{"formula": "amorphous SiO2 bearing 4.1 OH groups per square nanometer", "case": "Si atom (in H3OSi; bonded to 2 H and O, and to O of the surface) of the adsorbed product of the step O-SiH2I* + H2O → O-SiH2(OH)* + HI (earlier: SiH2I2 binds at O-H and loses I as HI), θ = 0.69 nm⁻²", "xc": "r²SCAN+rVV10", "remark": "one small patch, and a learned potential made the glass; the surface is metastable, as it has a lower form; the product may have lower forms", "shortest bond length Si-H [Å]": 1.47, "longest bond length Si-H [Å]": 1.48, "bond length Si-O [Å]": 1.64, "bond length Si-O (to the surface) [Å]": 1.64, "height above the adsorbate-free surface's top heavy atom [Å]": 0.9}
{"formula": "reaction InHBr2(g) + e⁻ → InBr2(g) + H⁻(g)", "xc": "ωB97M-V//ωB97X-D3(BJ)", "remark": "not checked against measurements", "thermochemical threshold energy at 0 K [eV]": 2.05}
{"formula": "InGaZnO4 (amorphous, low density, 5.24 g/cm³)", "case": "Zn atom (bonded to 4 O; 3.54 Å from the defect) at an O vacancy (charge +2; the missing O was bonded to 2 In and 1 Zn; nearest metals In at 2.0 Å, In at 2.1 Å, Zn at 2.3 Å, Ga at 3.1 Å and Zn at 3.2 Å)", "xc": "HSE06 on r²SCAN geometries", "remark": "such values missed their lab check; a learned potential made the glass; includes a lasting rearrangement of the glass", "quadrupole coupling C_Q of ⁶⁷Zn [MHz]": 21.0}
{"formula": "clean RuAl(110)", "case": "S atom (bonded to H and C, and to 2 Ru of the surface) of intact adsorbed EtSH, θ = 1.00 nm⁻²", "xc": "PBEsol ΔSCF on r²SCAN+rVV10 geometries", "remark": "not checked against measurements; at best metastable, as a reacted form is lower", "core-level S 2p3/2 binding-energy shift (relative to S bonded to H and C in gaseous EtSH, after adding the adsorbate-free surface's work function) [eV]": -0.32}
{"formula": "nickel monosilicide (NiSi)", "sg": "No. 62", "case": "isolated [100] wire in vacuum, 0.42 nm in diameter,, 6 atoms per unit cell, composition Ni3Si3", "xc": "RPBE on rescaled r²SCAN geometries", "remark": "not checked against measurements; partly reconstructed from the ideal cut", "excess energy over the bulk crystal (0 K) [eV/atom]": 1.265, "excess energy per nominal surface area (0 K) [J/m²]": 1.74}
{"formula": "aqueous cleavage of the Si-N bond of Si(OH)3-NHSiH3 (a cluster model of silicon nitride) by acetic acid", "case": "associative pathway, 3 additional explicit waters, etchant concentration 1 mol/L", "xc": "ωB97M-V/SMD//B3LYP-D4", "remark": "this method missed its lab check; ωB97M-V's Si-N barriers are far below those from measured etch rates", "gas-phase electronic part of the Gibbs energy barrier at 25 °C [kJ/mol]": -6.0, "continuum solvation part of the Gibbs energy barrier at 25 °C [kJ/mol]": -3.1, "zero-point part of the Gibbs energy barrier at 25 °C [kJ/mol]": 8.1, "thermal enthalpy part of the Gibbs energy barrier at 25 °C [kJ/mol]": -2.0, "entropic (-TΔS) part of the Gibbs energy barrier at 25 °C [kJ/mol]": 55.7}
{"formula": "a-In–Ga–Zn–O with cation ratio In:Ga:Zn = 2:1:1", "case": "O atom (neighbours Zn at 1.92 Å (which has 4 O), In at 2.12 Å (5 O), In at 2.14 Å (6 O), In at 2.56 Å (6 O)), no defects, quench #2", "xc": "r²SCAN ΔSCF", "remark": "not checked against measurements; a learned potential made the glass", "core-level O 1s binding-energy shift (relative to its element's mean in the defect-free film) [eV]": -0.20}
{"formula": "solid Cu(C14H28N3OS)2 (C14H28N3OS has SMILES CC(C)N(C(=O)N=C([S-])N(C(C)C)C(C)C)C(C)C)", "case": "crystal of discrete molecules packed in P-1, 1 f.u. in the primitive cell", "xc": "r²SCAN-D4//rev-vdW-DF2", "remark": "the same calculation in rev-vdW-DF2 missed its lab check on differences between like compounds; melting and decomposition are ignored; this method overstates metal-organics' vapor pressures, on average over tenfold; a very soft mode may overstate the entropy and pressure", "log10 of the vapor pressure in Pa (25 °C)": -9.6, "log10 of the vapor pressure in Pa (200 °C)": 2.2, "log10 of the vapor pressure in Pa (250 °C)": 4.1, "log10 of the vapor pressure in Pa (300 °C)": 5.7, "sublimation temperature at a vapor pressure of 1 Torr [K]": 471}
{"formula": "single Cl-for-O substitution in an amorphous oxide with cation composition In:Ga:Zn = 1:3:2", "case": "relative to half a molecule each of Cl2 and O2, electron chemical potential at the CBM, O site with original nearest neighbours Ga at 1.82, 1.88 Å and Zn at 1.94 Å", "xc": "HISS", "remark": "a learned potential made the glass; not checked against measurements; one site in one model; the ion has left its site, so it's more like an interstitial near a neutral vacancy", "formation energy (charge -1) [eV]": 2.92}
{"formula": "Mo at the Σ7 (0001) twist grain boundary in hcp Ru", "case": "1 solute atom per 1.33 nm²", "xc": "r²SCAN", "remark": "only its sign was checked against measurements", "Rice-Wang change in the work of separation per solute atom (negative if embrittling) (solute at its most stable site on either fracture surface) [eV]": -0.25, "change in the work of separation per area (solute at its most stable site on either fracture surface) [J/m²]": -0.03}
{"formula": "fcc Cu(100) substrate with a thin melt-and-quench TiN coating", "case": "layer with 45 atoms nm⁻², mean of 2 structures, cell cross-section 102 Å²", "xc": "r²SCAN", "remark": "a learned potential made the layer", "mean Cu-N bond length between added atoms and the substrate [Å]": 2.12, "mean Cu-Ti bond length between added atoms and the substrate [Å]": 2.87}
{"formula": "hydrogen transfer from HfHN* to the Hf/N-terminated HfN(100) surface to give HfN* and H*", "xc": "r²SCAN+rVV10//rev-vdW-DF2", "remark": "the same calculation in rev-vdW-DF2 missed its lab check; the program warned about an electronic state", "activation barrier from the adsorbed reactant [eV]": 0.87}
{"formula": "a free-standing (100) film of 5 cation layers cut from cubic (Fm-3m) ZrO2", "case": "bare, held to its symmetry", "xc": "one-shot HSE06 on r²SCAN+rVV10 orbitals and geometries", "remark": "not checked against measurements; keeps its phase only while its symmetry is held", "surface energy (mean of both faces) [J/m2]": 1.7, "energy relative to the bulk monoclinic (P21/c) phase [meV per cation]": 716.1}
{"formula": "La/Nb co-doped tetragonal ZrO2 (P42/nmc) with 6.25% La and 6.25% Nb on the cation sites", "case": "in-plane cell vectors of the polar phase's (001) plane scaled by 0% biaxial strain, own orientation of lowest energy, one special quasi-random Zr28La2Nb2O64 cell", "xc": "r²SCAN", "remark": "the same calculation in r2SCAN+rVV10 missed its lab check", "mean static permittivity (at fixed strain)": 53.6, "static permittivity normal to the film (at fixed strain, with its fourfold axis in the film's plane)": 70.8, "lowest principal static permittivity (at fixed strain)": 20.0, "middle principal static permittivity (at fixed strain)": 65.3, "highest principal static permittivity (at fixed strain)": 75.4}
{"formula": "ZB indium monophosphide", "case": "Mo substitutional on In (Mo(In))", "xc": "HSE", "remark": "less sure for a partly filled d or f shell", "transition level above valence band (+1/0) [eV]": 1.01, "transition level below conduction band (+1/0) [eV]": 0.41}
{"formula": "gaseous LuI⁻", "case": "anion of: lutetium monoiodide", "xc": "ωB97M-V//ωB97X-D3(BJ)", "remark": "more diffuse functions might bind the anion more", "ground-state spin multiplicity": 2}